triclinic NiV3S6 in #2 by DFT-r2SCAN → net spin moment 0.30 μ_B/atom
orthorhombic RbSnI2Cl in #62 by DFT-HSE06 → calculated smallest direct gap 1.53 eV, density ρ 3.99 g/cc, formation energy with respect to competing phases 12 meV/atom